| formula | system | method | remark | result |
|---|---|---|---|---|
| amorphous Al₂O₃ with 7.2 OH per 100 Å² of surface | butylamine adsorbed, cell footprint 1.11 nm² | transition-state theory on rev-vdW-DF2//r²SCAN+rVV10 | not checked against measurements; one patch of a glass that a learned potential made; the slab has a lower form | Arrhenius activation energy E_a,des for desorption of the intact molecule, T = 250 °C 1.43 eV; base-10 logarithm of the rate constant for desorption of the intact molecule in s⁻¹ at 150 °C 1.2; base-10 logarithm of the rate constant for desorption of the intact molecule in s⁻¹ at 250 °C 4.5; base-10 logarithm of the rate constant for desorption of the intact molecule in s⁻¹ at 350 °C 6.7; base-10 logarithm of the rate constant for desorption of the intact molecule in s⁻¹ at 450 °C 8.3 |
| bare TiSi₂(001) in the C54 phase | bis(cyclopentadienyl)dihydridomolybdenum adsorbed, cell footprint 1.57 nm² | transition-state theory on optB88-vdW//r²SCAN+rVV10 | not checked against measurements; the adsorbed molecule has a nearly broken bond; the slab has a lower form | Arrhenius activation energy E_a,des for desorption of the intact molecule, T = 250 °C 2.07 eV; base-10 logarithm of the rate constant for desorption of the intact molecule in s⁻¹ at 150 °C -6.6; base-10 logarithm of the rate constant for desorption of the intact molecule in s⁻¹ at 250 °C -1.8; base-10 logarithm of the rate constant for desorption of the intact molecule in s⁻¹ at 350 °C 1.4; base-10 logarithm of the rate constant for desorption of the intact molecule in s⁻¹ at 450 °C 3.6 |
| amorphous HfO₂ with 6.7 OH per 100 Å² of surface | (cyclopentadienyl)tris(dimethylamido)hafnium adsorbed on a full inhibitor layer of butylamine (bound by BuNH2 + OH* → C4H10N* + H2O; 4.2 per nm²), cell footprint 1.19 nm² | transition-state theory on rev-vdW-DF2//r²SCAN+rVV10 | not checked against measurements; one patch of a glass that a learned potential made; with estimated vibrations | Arrhenius activation energy E_a,des for desorption of the intact molecule, T = 250 °C 0.64 eV; base-10 logarithm of the rate constant for desorption of the intact molecule in s⁻¹ at 150 °C 11.5; base-10 logarithm of the rate constant for desorption of the intact molecule in s⁻¹ at 250 °C 12.9 |
| amorphous SiO₂ with a methylated surface, used as a model of SiOCH, having 2.8 Si-CH₃ and 1.4 OH per square nanometer | bis(dimethylamino)dimethylsilane adsorbed, cell footprint 1.45 nm² | transition-state theory on optB88-vdW//r²SCAN+rVV10 | not checked against measurements; one patch of a glass that a learned potential made; the slab may have a lower form | Arrhenius activation energy E_a,des for desorption of the intact molecule, T = 250 °C 1.00 eV; base-10 logarithm of the rate constant for desorption of the intact molecule in s⁻¹ at 150 °C 6.3; base-10 logarithm of the rate constant for desorption of the intact molecule in s⁻¹ at 250 °C 8.6; base-10 logarithm of the rate constant for desorption of the intact molecule in s⁻¹ at 350 °C 10.1; base-10 logarithm of the rate constant for desorption of the intact molecule in s⁻¹ at 450 °C 11.2 |
| bare TiN(100) | RuO4 adsorbed on a full inhibitor layer of 1,2,4-triazole (bound by triazole → C2H2N3* + ½ H2; 5.6 per nm²), 1.78 nm² cell | transition-state theory on r²SCAN+rVV10 | not checked against measurements; with estimated vibrations | Arrhenius activation energy E_a,des for desorption of the intact molecule, T = 250 °C 0.42 eV; log10 of the prefactor of molecular desorption in s⁻¹ at 250 °C 15.4; base-10 logarithm of the rate constant for desorption of the intact molecule in s⁻¹ at 150 °C 10.4; base-10 logarithm of the rate constant for desorption of the intact molecule in s⁻¹ at 250 °C 11.4; base-10 logarithm of the rate constant for desorption of the intact molecule in s⁻¹ at 350 °C 12.0 |
| bare Ru(0001) | HfCl4 adsorbed on a full inhibitor layer of methanesulfonic acid (bound by MeSO3H → CH3SO3* + ½ H2; 5.7 per nm²), less one molecule per cell,, 1.57 nm² cell | transition-state theory on optB88-vdW//r²SCAN+rVV10 | not checked against measurements; a better pose may have been missed; the inhibitors move aside, over an unknown barrier; with estimated vibrations | Arrhenius activation energy E_a,des for desorption of the intact molecule, T = 250 °C 1.58 eV; base-10 logarithm of the rate constant for desorption of the intact molecule in s⁻¹ at 150 °C -1.9; base-10 logarithm of the rate constant for desorption of the intact molecule in s⁻¹ at 250 °C 1.8; base-10 logarithm of the rate constant for desorption of the intact molecule in s⁻¹ at 350 °C 4.2 |
| bare Cu(111) | bis(cyclopentadienyl)ruthenium adsorbed on a full inhibitor layer of acetylacetone (enol) (bound by Hacac → C5H7O2* + ½ H2; 2.7 per nm²), 1.48 nm² cell | transition-state theory on optB88-vdW//r²SCAN+rVV10 | not checked against measurements; the inhibitors move aside, over an unknown barrier; with estimated vibrations | Arrhenius activation energy E_a,des for desorption of the intact molecule, T = 250 °C 0.55 eV; base-10 logarithm of the rate constant for desorption of the intact molecule in s⁻¹ at 150 °C 9.7; base-10 logarithm of the rate constant for desorption of the intact molecule in s⁻¹ at 250 °C 11.0; base-10 logarithm of the rate constant for desorption of the intact molecule in s⁻¹ at 350 °C 11.8 |
| a-Si₃N₄ with 4.3 NH₂/nm² and 4.3 NH/nm² | Mo(CO)6 adsorbed on a full inhibitor layer of benzotriazole (bound by benzotriazole + NH2* → C6H4N3* + NH3; 3.4 per nm²), less one molecule per cell,, cell footprint 1.16 nm² | transition-state theory on HSE06-D3(BJ)//r²SCAN+rVV10 | not checked against measurements; one patch of a glass that a learned potential made; the slab has a lower form; with estimated vibrations | Arrhenius activation energy E_a,des for desorption of the intact molecule, T = 250 °C 0.63 eV; base-10 logarithm of the rate constant for desorption of the intact molecule in s⁻¹ at 150 °C 8.9; base-10 logarithm of the rate constant for desorption of the intact molecule in s⁻¹ at 250 °C 10.3; base-10 logarithm of the rate constant for desorption of the intact molecule in s⁻¹ at 350 °C 11.3 |
| bare W(110) slab | MoOCl4 adsorbed on a full inhibitor layer of pyridine (bound by pyridine → C5H4N* + ½ H2; 4.7 per nm²), cell footprint 1.48 nm² | transition-state theory on rev-vdW-DF2//r²SCAN+rVV10 | not checked against measurements; each molecule is taken to wait as the bound ion; the adsorbed precursor is ionized, so this holds only at about one per cell; with estimated vibrations | Arrhenius activation energy E_a,des for desorption of the intact molecule, T = 400 °C 2.00 eV; base-10 logarithm of the rate constant for desorption of the intact molecule in s⁻¹ at 250 °C -2.7; base-10 logarithm of the rate constant for desorption of the intact molecule in s⁻¹ at 400 °C 1.6; base-10 logarithm of the rate constant for desorption of the intact molecule in s⁻¹ at 550 °C 4.3 |
| hydroxylated m-ZrO₂(1̄11) with 4.5 × 10¹⁴ bridging OH/cm² | HfCl4 adsorbed on a full inhibitor layer of butanal (bound by butanal + H* → C4H9O*; 3.0 per nm²), less one molecule per cell,, cell footprint 1.33 nm² | transition-state theory on rev-vdW-DF2//r²SCAN+rVV10 | not checked against measurements; with estimated vibrations | Arrhenius activation energy E_a,des for desorption of the intact molecule, T = 250 °C 2.35 eV; base-10 logarithm of the rate constant for desorption of the intact molecule in s⁻¹ at 150 °C -10.7; base-10 logarithm of the rate constant for desorption of the intact molecule in s⁻¹ at 250 °C -5.3; base-10 logarithm of the rate constant for desorption of the intact molecule in s⁻¹ at 350 °C -1.7 |
| amorphous Ta₂O₅ with 4.7 OH per 100 Å² of surface | Mo(C6H6)2 adsorbed, cell footprint 1.27 nm² | transition-state theory on rev-vdW-DF2//r²SCAN+rVV10 | not checked against measurements; a structure isn't fully relaxed; one patch of a glass that a learned potential made; the slab has a lower form | Arrhenius activation energy E_a,des for desorption of the intact molecule, T = 250 °C 0.85 eV; base-10 logarithm of the rate constant for desorption of the intact molecule in s⁻¹ at 150 °C 6.7; base-10 logarithm of the rate constant for desorption of the intact molecule in s⁻¹ at 250 °C 8.7; base-10 logarithm of the rate constant for desorption of the intact molecule in s⁻¹ at 350 °C 10.0; base-10 logarithm of the rate constant for desorption of the intact molecule in s⁻¹ at 450 °C 10.9 |
| bare Co(0001) | acetylacetone (enol) adsorbed, 0.84 nm² cell | transition-state theory on r²SCAN+rVV10 | - | Arrhenius activation energy E_a,des for desorption of the intact molecule, T = 250 °C 1.31 eV; log10 of the prefactor of molecular desorption in s⁻¹ at 250 °C 19.0; base-10 logarithm of the rate constant for desorption of the intact molecule in s⁻¹ at 150 °C 3.4; base-10 logarithm of the rate constant for desorption of the intact molecule in s⁻¹ at 250 °C 6.4; base-10 logarithm of the rate constant for desorption of the intact molecule in s⁻¹ at 350 °C 8.4; base-10 logarithm of the rate constant for desorption of the intact molecule in s⁻¹ at 450 °C 9.8 |
| 2×1 reconstruction of Si(100) with one NH₂ and one H coadsorbed on each dimer and NH₂ at the same end of every dimer in a row | aniline adsorbed, cell footprint 1.18 nm² | transition-state theory on HSE06-D3(BJ)//r²SCAN+rVV10 | not checked against measurements | Arrhenius activation energy E_a,des for desorption of the intact molecule, T = 250 °C 0.62 eV; base-10 logarithm of the rate constant for desorption of the intact molecule in s⁻¹ at 150 °C 9.4; base-10 logarithm of the rate constant for desorption of the intact molecule in s⁻¹ at 250 °C 10.9; base-10 logarithm of the rate constant for desorption of the intact molecule in s⁻¹ at 350 °C 11.8; base-10 logarithm of the rate constant for desorption of the intact molecule in s⁻¹ at 450 °C 12.5 |
| amorphous TiO₂ with 4.1 OH per 100 Å² of surface | TiCl4 adsorbed on a full inhibitor layer of butanethiol (bound by BuSH + OH* → C4H9S* + H2O; 2.7 per nm²), less one molecule per cell,, cell footprint 1.46 nm² | transition-state theory on HSE06-D3(BJ)//r²SCAN+rVV10 | not checked against measurements; one patch of a glass that a learned potential made; with estimated vibrations | Arrhenius activation energy E_a,des for desorption of the intact molecule, T = 250 °C 1.78 eV; base-10 logarithm of the rate constant for desorption of the intact molecule in s⁻¹ at 150 °C -4.0; base-10 logarithm of the rate constant for desorption of the intact molecule in s⁻¹ at 250 °C 0.0; base-10 logarithm of the rate constant for desorption of the intact molecule in s⁻¹ at 350 °C 2.8 |